BaMgF4 (Cmc2_1, no. 36) was studied in DFT (r2SCAN), where its thermal pressure at 300 K (a) equals 3.9 MPa/K, its thermal pressure at 300 K (b) equals 2.7 MPa/K and its thermal pressure at 300 K (c) equals 3.0 MPa/K.

Within r2SCAN+rVV10 with HSE06 band edges, H vacancy in C12H16CaK2N12O16 (C2/m) (site 8j at 0.18 0.31 0.17) is found to have a transition level above valence band (+1/0) of 1.11 eV, a transition level below conduction band (+1/0) of 5.09 eV, a transition level above valence band (0/-1) of 1.94 eV and a transition level below conduction band (0/-1) of 4.26 eV.

NiAu3 (I4/mmm, no. 139) was studied in r2SCAN + spin-orbit coupling, where its magnetic anisotropy constant equals 0.15 MJ/m³ and its magnetic anisotropy energy equals 0.058 meV per magnetic atom.

Ga0.75Al0.25N/Al0.8125In0.1875N, pseudomorphic on ZnO(0001) was studied in HSE06 + spin-orbit coupling (remark: this method failed a lab check: barrier for holes), where its hole barrier from the first layer into the second equals 0.240 eV.

HfRhPtAl (I-4m2) was studied in DFT (r2SCAN), where its field gradient Vzz (Hf) equals -2.82 ×10²¹ V/m², its quadrupole coupling size (Hf) equals 230 MHz and its highest NQR line (Hf) equals 49.2 MHz.

Rb2CeScSe4 (P2/m) was studied in r2SCAN+rVV10 shifted to the HSE06 gap, where its calculated onset above band gap equals 0.19 eV, its onset of direct absorption at 10 per μm equals 4.71 eV, its direct absorption at 589 nm equals 0.00 per μm and its efficiency of an ideal solar cell 0.5 μm thick by direct absorption equals 6.9 %.

CdIn4Sb4Se (R3m, no. 160) was studied in HSE06 + spin-orbit coupling, where its undoped Seebeck coefficient (c, 300 K) equals -235 μV/K, its undoped Seebeck coefficient (c, 600 K) equals -198 μV/K and its undoped Seebeck coefficient (c, 900 K) equals -186 μV/K.

MnAlSi (Pnma, no. 62) was studied in HSE06 + spin-orbit coupling, where its undoped Seebeck coefficient (900 K) equals -416 μV/K.